{"compound": "alpha-Si3N4", "system": "vanadium replacing Si (site 1 of 2), 1 of 12 replaced", "method": "DFT (LDA)", "net spin magnetisation per cell [Bohr magnetons]": 1, "largest single-site spin moment (m_max) [Bohr magnetons]": 0.921}
{"compound": "Hf2ZrSe6", "space_group": "P-3m1, #164", "system": "P_Se (site 2 of 3), 16.7% P-doped", "method": "rSCAN", "remark": "doubtful", "net spin magnetisation per cell [Bohr magnetons]": 0.149, "largest single-site spin moment (m_max) [Bohr magnetons]": 0.049}
{"compound": "Cs2Na2PBr", "space_group": "P4mm, #99", "system": "Pb_Na, 25% Pb-doped", "method": "revPBE+D3(BJ)", "net spin magnetisation per cell [Bohr magnetons]": 1, "largest single-site spin moment (m_max) [Bohr magnetons]": 0.084}
{"compound": "HfZrTi2O8", "space_group": "Pm, #6", "system": "N_O (site 7 of 8), 1 of 16 replaced", "method": "DFT-PBEsol", "net spin magnetisation per cell [Bohr magnetons]": 1, "largest single-site spin moment (m_max) [Bohr magnetons]": 0.546}
{"compound": "stishovite (SiO2)", "system": "P_O, -3.6% (001) epitaxial strain, dopant fraction 1/16", "method": "r²SCAN+D4", "net spin magnetisation per cell [Bohr magnetons]": 1, "largest single-site spin moment (m_max) [Bohr magnetons]": 0.421}
{"compound": "Ge2SiN4", "space_group": "Imma, #74", "system": "neutral V_Ge (4-fold site), periodic cell with 28 atoms", "method": "DFT (LDA)", "net spin magnetisation per cell [Bohr magnetons]": 0.006, "largest single-site spin moment (m_max) [Bohr magnetons]": 0.001}
{"compound": "Al2PAs", "space_group": "P-4m2", "system": "neutral Al-on-As antisite, 32-atom cell", "method": "DFT-PBE", "net spin magnetisation per cell [Bohr magnetons]": 1.996, "largest single-site spin moment (m_max) [Bohr magnetons]": 0.757}
{"compound": "Zn3S2Se", "space_group": "P3m1", "system": "Bi substituting for Se (site 1 of 2), 1 in 8", "method": "DFT (r2SCAN)", "remark": "doubtful: the moment doesn't fit the electron count, so bands are partly filled on this k-mesh", "net spin magnetisation per cell [Bohr magnetons]": 0.556, "largest single-site spin moment (m_max) [Bohr magnetons]": 0.098}